{"formula": "gaseous SnCl(NH2)", "case": "name: amidochlorotin", "xc": "B2GP-PLYP-D3(BJ)//ωB97X-D3(BJ)", "remark": "not checked against measurements", "vertical ionization energy [eV]": 9.70, "adiabatic IP [eV]": 9.01, "electron affinity (vertical) [eV]": 0.41, "EA_ad [eV]": 0.80, "vertical photodetachment energy of the anion [eV]": 1.38}
{"formula": "gaseous Se(vinyl)", "case": "name: vinylselenium", "xc": "PBE0-D3(BJ)//ωB97X-D3(BJ)", "remark": "not checked against measurements", "vertical ionization energy [eV]": 8.63, "electron affinity (vertical) [eV]": 1.93, "EA_ad [eV]": 2.00, "vertical photodetachment energy of the anion [eV]": 2.02}
{"formula": "gaseous GaCl2(NH2)", "case": "name: amidodichlorogallium", "xc": "CCSD(T)//ωB97X-D3(BJ)", "vertical ionization energy [eV]": 10.46}
{"formula": "gaseous IrF2Cl2", "case": "name: dichlorodifluoroiridium", "xc": "r2SCAN-D4//ωB97X-D3(BJ)", "remark": "not checked against measurements; an electronic state is unsure", "vertical ionization energy [eV]": 10.76}
{"formula": "gaseous W(iPr)F5", "case": "name: pentafluoro(isopropyl)tungsten", "xc": "ωB97M-V//ωB97X-D3(BJ)", "remark": "not checked against measurements", "vertical ionization energy [eV]": 10.65, "electron affinity (vertical) [eV]": 2.23, "EA_ad [eV]": 2.86, "vertical photodetachment energy of the anion [eV]": 3.46}
{"formula": "gaseous Hf(MeCp)(NMe2)2", "case": "name: bis(dimethylamido)(methylcyclopentadienyl)hafnium", "xc": "r2SCAN-D4//ωB97X-D3(BJ)", "remark": "not checked against measurements", "vertical ionization energy [eV]": 5.48, "adiabatic IP [eV]": 5.20}
{"formula": "gaseous TaClBr4", "case": "name: tetrabromochlorotantalum", "xc": "PBE0-D3(BJ)//ωB97X-D3(BJ)", "remark": "not checked against measurements", "vertical ionization energy [eV]": 9.91, "IE_ad (rearranged cation structure) [eV]": 9.21, "electron affinity (vertical) [eV]": 2.43, "EA_ad [eV]": 2.69, "vertical photodetachment energy of the anion [eV]": 2.87}
{"formula": "gaseous SiCl3(OiPr)", "case": "name: trichloro(isopropoxy)silane", "xc": "PBE0-D3(BJ)//ωB97X-D3(BJ)", "remark": "not checked against measurements", "vertical ionization energy [eV]": 10.55, "adiabatic IP [eV]": 9.92, "EA_ad [eV]": 0.44, "vertical photodetachment energy of the anion [eV]": 2.61}
{"formula": "gaseous GeF4(NMe3)", "case": "name: tetrafluoro(trimethylamine)germanium", "xc": "ωB97M-V//ωB97X-D3(BJ)", "remark": "not checked against measurements", "vertical ionization energy [eV]": 11.45, "ionization energy (adiabatic, cation in loosely held pieces) [eV]": 8.54, "EA_ad [eV]": 0.74, "vertical photodetachment energy of the anion [eV]": 2.77}
{"formula": "gaseous InMe2(CH2Ph)", "case": "name: (benzyl)dimethylindium", "xc": "PBE0-D3(BJ)//ωB97X-D3(BJ)", "remark": "not checked against measurements", "vertical ionization energy [eV]": 7.54, "adiabatic IP [eV]": 6.87, "EA_ad [eV]": 0.61, "vertical photodetachment energy of the anion [eV]": 1.25}
{"formula": "gaseous NbF5(NH3)", "case": "name: amminepentafluoroniobium", "xc": "ωB97M-V//ωB97X-D3(BJ)", "remark": "not checked against measurements", "vertical ionization energy [eV]": 13.33, "ionization energy (adiabatic, cation in loosely held pieces) [eV]": 10.58, "electron affinity (vertical) [eV]": 0.56, "EA_ad [eV]": 1.40, "vertical photodetachment energy of the anion [eV]": 2.08}
{"formula": "gaseous TaCl2(OMe)", "case": "name: dichloro(methoxo)tantalum", "xc": "B2GP-PLYP-D3(BJ)//ωB97X-D3(BJ)", "remark": "not checked against measurements", "vertical ionization energy [eV]": 6.89, "adiabatic IP [eV]": 6.78, "electron affinity (vertical) [eV]": 0.57, "EA_ad [eV]": 0.80, "vertical photodetachment energy of the anion [eV]": 1.14}
{"formula": "gaseous EtC≡CEt", "case": "name: 3-hexyne", "xc": "B2GP-PLYP-D3(BJ)//ωB97X-D3(BJ)", "vertical ionization energy [eV]": 9.41, "adiabatic IP [eV]": 9.11}
{"formula": "gaseous YCl2(OEt)", "case": "name: dichloro(ethoxo)yttrium", "xc": "r2SCAN-D4//ωB97X-D3(BJ)", "remark": "not checked against measurements", "vertical ionization energy [eV]": 9.63, "adiabatic IP [eV]": 9.19, "electron affinity (vertical) [eV]": 1.04, "EA_ad [eV]": 1.17, "vertical photodetachment energy of the anion [eV]": 1.32}
{"formula": "gaseous MoCl5(NHMe2)", "case": "name: pentachloro(dimethylamine)molybdenum", "xc": "ωB97M-V//ωB97X-D3(BJ)", "remark": "not checked against measurements; far from the other functionals", "vertical ionization energy [eV]": 8.97, "EA_ad [eV]": 4.12, "vertical photodetachment energy of the anion [eV]": 4.30}
{"formula": "gaseous WBr4", "case": "name: tungsten tetrabromide", "xc": "CCSD(T)//ωB97X-D3(BJ)", "remark": "not checked against measurements", "vertical ionization energy [eV]": 7.91, "adiabatic IP [eV]": 7.82, "electron affinity (vertical) [eV]": 1.79, "EA_ad [eV]": 2.39, "vertical photodetachment energy of the anion [eV]": 2.83}
{"formula": "gaseous CF2BrCF2Br", "case": "name: 1,2-dibromotetrafluoroethane", "xc": "B2GP-PLYP-D3(BJ)//ωB97X-D3(BJ)", "vertical ionization energy [eV]": 11.16, "adiabatic IP [eV]": 10.52}
{"formula": "gaseous SnH2F", "case": "name: fluorodihydridotin", "xc": "CCSD(T)//ωB97X-D3(BJ)", "remark": "not checked against measurements", "vertical ionization energy [eV]": 9.01, "adiabatic IP [eV]": 8.05, "electron affinity (vertical) [eV]": 1.79, "EA_ad [eV]": 2.38, "vertical photodetachment energy of the anion [eV]": 2.82}
{"formula": "gaseous Re(NH2)", "case": "name: amidorhenium", "xc": "r2SCAN-D4//ωB97X-D3(BJ)", "remark": "not checked against measurements", "vertical ionization energy [eV]": 6.94, "adiabatic IP [eV]": 6.91, "electron affinity (vertical) [eV]": 0.58}
{"formula": "gaseous GaH2(NMe3)", "case": "name: dihydrido(trimethylamine)gallium", "xc": "PBE0-D3(BJ)//ωB97X-D3(BJ)", "remark": "not checked against measurements", "vertical ionization energy [eV]": 6.33, "adiabatic IP [eV]": 5.33, "EA_ad [eV]": 0.48, "vertical photodetachment energy of the anion [eV]": 0.95}
{"formula": "gaseous AlF3(thf)", "case": "name: trifluoro(tetrahydrofuran)aluminium", "xc": "B2GP-PLYP-D3(BJ)//ωB97X-D3(BJ)", "remark": "not checked against measurements", "vertical ionization energy [eV]": 11.98, "ionization energy (adiabatic, cation in loosely held pieces) [eV]": 10.72, "electron affinity (adiabatic, anion rearranged) [eV]": 1.19, "E(neutral) − E(anion) at the rearranged anion geometry [eV]": 4.28}
{"formula": "gaseous CF3CH=CHF", "case": "name: (E)-1,3,3,3-tetrafluoropropene", "xc": "r2SCAN-D4//ωB97X-D3(BJ)", "remark": "this method's mean absolute error is over its lab check's limit", "vertical ionization energy [eV]": 10.93}
{"formula": "gaseous Zr(CH2tBu)Cl3", "case": "name: trichloro(neopentyl)zirconium", "xc": "PBE0-D3(BJ)//ωB97X-D3(BJ)", "remark": "not checked against measurements", "vertical ionization energy [eV]": 9.39, "IE_ad (rearranged cation structure) [eV]": 8.53, "electron affinity (vertical) [eV]": 0.71, "EA_ad [eV]": 1.20, "vertical photodetachment energy of the anion [eV]": 1.73}
{"formula": "gaseous RuH(PF3)3", "case": "name: hydridotris(trifluorophosphine)ruthenium", "xc": "ωB97M-V//ωB97X-D3(BJ)", "remark": "not checked against measurements", "vertical ionization energy [eV]": 8.17, "adiabatic IP [eV]": 7.21, "electron affinity (vertical) [eV]": 2.12, "EA_ad [eV]": 2.86, "vertical photodetachment energy of the anion [eV]": 3.72}
{"formula": "gaseous NiBr(NH2)", "case": "name: amidobromonickel", "xc": "r2SCAN-D4//ωB97X-D3(BJ)", "remark": "not checked against measurements; lacks the spin-orbit correction", "vertical ionization energy [eV]": 9.33}
{"formula": "gaseous IrO2Br2", "case": "name: dibromodioxoiridium", "xc": "PBE0-D3(BJ)//ωB97X-D3(BJ)", "remark": "not checked against measurements; the double hybrid and the other functionals disagree", "vertical ionization energy [eV]": 9.66}
{"formula": "gaseous Si(O)Me2", "case": "name: dimethyloxosilicon", "xc": "PBE0-D3(BJ)//ωB97X-D3(BJ)", "remark": "not checked against measurements", "vertical ionization energy [eV]": 9.64, "adiabatic IP [eV]": 9.26, "EA_ad [eV]": 0.41, "vertical photodetachment energy of the anion [eV]": 1.32}
{"formula": "gaseous TeI3", "case": "name: tellurium triiodide", "xc": "PBE0-D3(BJ)//ωB97X-D3(BJ)", "remark": "not checked against measurements", "vertical ionization energy [eV]": 7.92, "adiabatic IP [eV]": 7.34, "EA_ad [eV]": 3.65}
{"formula": "gaseous ZrCpH3", "case": "name: (cyclopentadienyl)trihydridozirconium", "xc": "CCSD(T)//ωB97X-D3(BJ)", "remark": "not checked against measurements", "vertical ionization energy [eV]": 9.76, "IE_ad (rearranged cation structure) [eV]": 7.29, "electron affinity (vertical) [eV]": 0.29, "EA_ad [eV]": 0.66, "vertical photodetachment energy of the anion [eV]": 0.88}
{"formula": "gaseous V(SH)4", "case": "name: tetrakis(sulfanyl)vanadium", "xc": "ωB97M-V//ωB97X-D3(BJ)", "remark": "not checked against measurements; unsure, as CCSD(T) disagrees", "vertical ionization energy [eV]": 8.73, "adiabatic IP [eV]": 8.41, "electron affinity (vertical) [eV]": 2.69, "EA_ad [eV]": 3.22, "vertical photodetachment energy of the anion [eV]": 3.64}
{"formula": "gaseous ZrMeCl", "case": "name: chloro(methyl)zirconium", "xc": "CCSD(T)//ωB97X-D3(BJ)", "remark": "not checked against measurements; a ground state's spin is unsure; not a one-electron transition, so may not be a spectrum's first strong band", "vertical ionization energy [eV]": 6.92}
{"formula": "gaseous TiF4(PMe3)", "case": "name: tetrafluoro(trimethylphosphine)titanium", "xc": "r2SCAN-D4//ωB97X-D3(BJ)", "remark": "not checked against measurements", "vertical ionization energy [eV]": 9.30, "ionization energy (adiabatic, cation in loosely held pieces) [eV]": 8.36, "electron affinity (vertical) [eV]": 0.27, "EA_ad [eV]": 0.71, "vertical photodetachment energy of the anion [eV]": 1.41}